Calculations on Si2CGe (P3m1, No. 156) (under biaxial strain of +2% in the (0001) plane) with GFN1-xTB (tight binding) yield a volume per atom of 18 A^3/atom.

With WC, we obtain for ZrCu2Cd (Fm-3m, No. 225) a DOS within ~0.2 eV of EF of 0.344 states/eV per atom and an average Fermi velocity of 5.556 10⁵ m/s.

Calculations on Sc2GaAlSe6 (R3, No. 146) with PBEsol (remark: doubtful) yield a static dielectric constant κ of 27.

Calculations on MnCuZn2 (P4/mmm, No. 123) with PBE yield a volume per atom of 13 A^3/atom.

Calculations on alpha-Ga4GeO8 (C2/m, No. 12) with LDA yield a hole eff. mass (directional harmonic avg.) of 3.042 m_e.

Calculations on TiVS4 (P-3m1, No. 164) (in the TiSnS4 lattice) with r2SCAN+rVV10 yield a total magnetic moment per atom of 0.2 Bohr magnetons per atom.

Calculations on corundum-type Ga2O3 with PBEsol yield a hole eff. mass (directional harmonic avg.) of 1.372 m_e.

With PBE, we obtain for MgI2O6 (P2_1, No. 4) ([010], [001] shear strain component = +6.75%) a ΔE vs. the undeformed cell of 5.479 meV per atom and a τ_shear of 1.634 GPa.